DFT-PBEsol run on NaAlSe₂ (I4̄2d, no. 122) finished: mean electronic relative permittivity = 4.868, long-wavelength refractive index (mean over directions) = 2.206, birefringence (extraordinary less ordinary index) = -0.004
AM05 run on Al₆WO₁₂ (R3̄, no. 148) finished: mean electronic relative permittivity = 4.298, long-wavelength refractive index (mean over directions) = 2.073, birefringence (extraordinary less ordinary index) = -0.040
DFT-PBEsol run on rh-In₂O₃, (112̄0) plane strained biaxially by -1.5% (remark: doubtful) finished: mean electronic relative permittivity = 5.094, long-wavelength refractive index (mean over directions) = 2.257; vs measured: unstrained In2O3 (Ia-3): electronic permittivity 3.95; unstrained In2O3 (cubic, Tl2O3 type, Ia-3): refractive index 2.08 (at 589.3 nm)
DFT-PBEsol run on Na3InP2 (Ibam), -1% biaxial strain in the (001) plane (remark: doubtful) finished: mean electronic relative permittivity = 8.013, long-wavelength refractive index (mean over directions) = 2.831
DFT-PBEsol run on Cs₂NaTaTeSe₃ (Cm, no. 8) finished: mean electronic relative permittivity = 4.722, long-wavelength refractive index (mean over directions) = 2.173
DFT-PBEsol run on Sr₂LaTaSe₆ (R3̄, no. 148), at the lattice parameters of Ba₂LaTaSe₆ (remark: doubtful) finished: mean electronic relative permittivity = 11.02, long-wavelength refractive index (mean over directions) = 3.320
EV93 run on Mg₄ZnS₅ (I4/m, no. 87) finished: mean electronic relative permittivity = 5.641, long-wavelength refractive index (mean over directions) = 2.375, birefringence (extraordinary less ordinary index) = 0.019
DFT-PBEsol run on YTl2BiS4 (P2/m) (remark: doubtful) finished: mean electronic relative permittivity = 10.83, long-wavelength refractive index (mean over directions) = 3.291